Calculations on NaMn<sub>2</sub>SbO<sub>6</sub> (space group No. 12) with r²SCAN yield a largest atom-resolved magnetic moment of 3.26 Bohr magnetons, a net magnetization of 0.00 T and an energy by which FM order is favored over the best competing order of -37 meV per magnetic atom.